Task: estimate the PBEsol result for phosphorus replacing silicon (PSi) (site 8 of 12) in trigonal GeSi3 (space group P3m1, no. 156) (1/48 substitution) (remark: doubtful: the moment doesn't fit the electron count, so bands are partly filled on this k-mesh).
Answer: net spin moment of the cell 0.741 μB and largest spin moment on one atom 0.030 μB

Task: estimate the PBE result for a neutral N vacancy in ZrN (space group P63/mmc) (36-atom cell).
Answer: density of states within about 0.4 eV of the Fermi level 0.303 states/eV per atom